Simulation summary

Task: estimate the r²SCAN+rVV10 result for Cs2Li2VTe4 (C222, #21).
Answer: D(EF) 0.17 per eV per atom